BeTe(110) covered by NbAs2(20-1) was studied in r²SCAN+rVV10, where its shortest distance across equals 2.25 Å and its interface dipole equals 0.725 eV.
ZnGa2Se4(100) covered by YB12(100) was studied in r²SCAN+rVV10, where its shortest distance across equals 2.06 Å and its interface dipole equals -1.93 eV.
Within r²SCAN+rVV10, P-6m2 NbN(10-10) on P-3m1 Ba5Nb4O15(0001) is found to have a shortest distance across of 3.00 Å and an interface dipole of 0.645 eV.
Within r²SCAN+rVV10, P63/mmc Sr(0001) on I4/mmm Cs2HgO2(101), fit 3 is found to have a shortest distance across of 2.32 Å and an interface dipole of 1.95 eV.
monoclinic Ga2O3(100) covered by TiN(100) was studied in r²SCAN+rVV10, where its shortest distance across equals 2.09 Å and its interface dipole equals -1.06 eV.
Ca2GeO4(010) covered by CoSi2(110) was studied in r²SCAN+rVV10, where its shortest distance across equals 1.79 Å and its interface dipole equals 2.44 eV.
Within r²SCAN+rVV10, B4C(010) covered by bcc W(100) is found to have a shortest distance across of 2.12 Å.
Within r²SCAN+rVV10, P6/mmm LaCu2(0001) on Fm-3m CeO2(111) is found to have a shortest distance across of 2.24 Å and an interface dipole of -1.71 eV.
Within r²SCAN+rVV10, Im-3m Ta(110) on P63mc AlN(10-10) is found to have a shortest distance across of 2.17 Å and an interface dipole of 1.18 eV.
Within r²SCAN+rVV10, Ba2PbO4(001) covered by Au(100) is found to have a shortest distance across of 2.21 Å and an interface dipole of 2.50 eV.
Within r²SCAN+rVV10, BeTe(110) covered by Ho(10-10) is found to have a shortest distance across of 2.70 Å and an interface dipole of -0.438 eV.
SrSiO3(10-1) covered by tetragonal MoO2(100) was studied in r²SCAN+rVV10, where its shortest distance across equals 2.01 Å and its interface dipole equals 1.81 eV.
Within r²SCAN+rVV10, MgSe(100) covered by Cu(100) is found to have a shortest distance across of 2.48 Å and an interface dipole of 1.10 eV.
Within r²SCAN+rVV10, Fm-3m Al(111) on R-3m Sr3V2O8(0001) is found to have a shortest distance across of 1.88 Å and an interface dipole of 3.30 eV.
Within r²SCAN+rVV10, BaWO4(001) covered by Pd(100) is found to have a shortest distance across of 2.18 Å and an interface dipole of 1.01 eV.
Pm-3n Nb3Ge(100) on I-4 ZnGa2S4(100) was studied in r²SCAN+rVV10, where its shortest distance across equals 2.46 Å and its interface dipole equals -2.30 eV.